| Crystal | Method | Distance to the nearest Os atom (at the easiest hop's saddle) [Å] | Height above the clean surface's outermost atom (at the easiest hop's saddle) [Å] | Bader charge (at the easiest hop's saddle) [e] | Magnitude of its Hirshfeld spin moment (at the easiest hop's saddle) [μB] |
|---|---|---|---|---|---|
| Mg monomer on Os(0001) | r²SCAN+rVV10 | 2.61 | 2.18 | 1.32 | 0.00 |